First-principles data

1. ScIrSb [F-43m, #216]: r2SCAN+rVV10 density ρ 9.58 g/cm3, energy relative to competing phases -68 meV atom⁻¹, E_coh 5.82 eV per atom, D(E_F) 0.81 per eV per atom
2. caesium tetrafluoroborate [Pnma, #62]: r2SCAN+rVV10 density ρ 3.60 g/cm3, energy relative to competing phases -229 meV atom⁻¹, E_coh 5.06 eV per atom; vs experiment: density = 3.305 g/cm³ (barite type)
3. barium hexagallate [P63mc, #186]: r²SCAN density ρ 6.32 g/cm3, energy relative to competing phases 0 meV atom⁻¹, E_coh 4.99 eV per atom
4. Ruddlesden-Popper Sr2FeO4: r2SCAN+U density ρ 5.30 g/cm3, energy relative to competing phases -21 meV atom⁻¹, D(E_F) 0.09 per eV per atom
5. Rh4SiAs3 [Pm, #6]: r²SCAN density ρ 9.11 g/cm3, energy relative to competing phases 30 meV atom⁻¹, E_coh 5.00 eV per atom, D(E_F) 0.36 per eV per atom
6. TlSc4Se3 [P63/mmc, #194]: r2SCAN+rVV10 density ρ 6.06 g/cm3, energy relative to competing phases 26 meV atom⁻¹, E_coh 4.88 eV per atom, D(E_F) 0.60 per eV per atom
7. Pb2CdI6 [P-31m]: r2SCAN+rVV10 density ρ 5.85 g/cm3, energy relative to competing phases 11 meV atom⁻¹, E_coh 2.52 eV per atom
8. RbBaMn4As4 [P4/mmm, #123]: r²SCAN density ρ 5.12 g/cm3, energy relative to competing phases 6 meV atom⁻¹, E_coh 3.51 eV per atom, D(E_F) 0.50 per eV per atom
9. Ni8Si [I4/mmm, #139]: r²SCAN density ρ 8.77 g/cm3, energy relative to competing phases 27 meV atom⁻¹, E_coh 4.82 eV per atom, D(E_F) 0.82 per eV per atom
10. Y31ZrAg32 [Im-3m, #229]: r²SCAN density ρ 6.90 g/cm3, energy relative to competing phases 8 meV atom⁻¹, E_coh 3.83 eV per atom, D(E_F) 0.59 per eV per atom
11. La2Mn6Rh7SbO24 [P-1]: HSE density ρ 7.09 g/cm3, energy relative to competing phases 65 meV atom⁻¹
12. ZnBe2Te3 [Cc, #9]: r²SCAN density ρ 5.26 g/cm3, energy relative to competing phases 9 meV atom⁻¹, E_coh 3.13 eV per atom